{"compound": "TlMn(CO3)2", "space_group": "P-1", "method": "HSE06", "calculated band gap [eV]": 2.69}
{"compound": "Dy2SnS5", "space_group": "Pbam", "method": "GW (G0W0 from r²SCAN)", "remark": "4f levels left out", "calculated band gap [eV]": 1.15}
{"compound": "PtAg5", "space_group": "Cmmm", "method": "r2SCAN", "calculated band gap [eV]": 0.00}
{"compound": "MnInBrCl2", "space_group": "P21/m", "method": "HSE06", "calculated band gap [eV]": 3.74}